Compound, System, Theory, Result
dimer-reconstructed Si(100)-(2×1) surface with each dimer atom capped by one H, "etch step (*Si)2(*SiH)SiH + Cl2(g) → (*Si)2SiHCl + *SiHCl (Cl2 breaking the Si-Si dimer bond), cell area 1.18 nm²", r²SCAN+rVV10, length of the new Si-Cl bond in the product (shorter of two) 2.06 Å; length of the new Si-Cl bond in the product (longer of two) 2.07 Å
α-cristobalite SiO2(101) with 4.9 single silanols per nm², "etch step (*O)3SiF + HCl(g) + H2O(g) → (*O)2SiClF + *OH + H2O(g) (HCl breaking the Si-O back bond, with H2O as the proton's relay), 1.63 nm² cell", r²SCAN+rVV10, length of the newly formed Si–Cl bond in the product 2.03 Å; length of the newly formed O–H bond in the product 0.96 Å